DFT results

LuScSi$_2$O$_7$ (C2), (100)-plane biaxial strain: +3.6% by optB88-vdW (remark: doubtful) -> hole effective mass m$_h$* harmonically averaged over directions 3.876 m₀
YScN2 (P4/mmm) by PBE -> bulk elastic modulus 174 GPa